First-principles data

We ran vdW-DF3-opt2 on Ag2SnGeTe4 (space group Fmm2) and found that its density of states within about 0.2 eV of the Fermi level is 0.125 states/eV per atom.
We ran LAK on Mo1 N2 Ti1 (space group P63/mmc) (under +0.75% shear between [1-100] and [0001]) and found that its density of states within about 0.2 eV of the Fermi level is 0.421 states/eV per atom.
We ran HISS on Ba2PtCu (space group R3m) and found that its density of states within about 0.2 eV of the Fermi level is 0.718 states/eV per atom and its mean Fermi velocity is 4.044 10⁵ m/s.
We ran vdW-DF-C09 on Al1 La1 Zn3 (space group I4mm) (external pressure of 4 GPa) and found that its density of states within about 0.2 eV of the Fermi level is 0.437 states/eV per atom.
When Co1 Ir1 Lu2 (space group P4/mmm) is calculated with N12, the density of states within about 0.2 eV of the Fermi level is 0.414 states/eV per atom, the mean Fermi velocity is 5.313 10⁵ m/s, the spin polarisation near the Fermi level is 27.72 %, the largest spin moment on one atom is 0.580 μB, the magnetocrystalline anisotropy (positive for an easy axis) is -0.055 meV/atom and the magnetocrystalline anisotropy per volume (positive for an easy axis) is -0.496 MJ/m³.
When Pt2 Rh3 (space group R-3m) is calculated with TM, the density of states within about 0.2 eV of the Fermi level is 1.479 states/eV per atom.
We ran PBEsol on Ba2CaRuS6 (space group I4/m) and found that its density of states within about 0.2 eV of the Fermi level is 0.471 states/eV per atom.
We ran vdW-DF2 on Ag2 Au4 Y1 (space group I4/mmm) and found that its density of states within about 0.2 eV of the Fermi level is 0.495 states/eV per atom.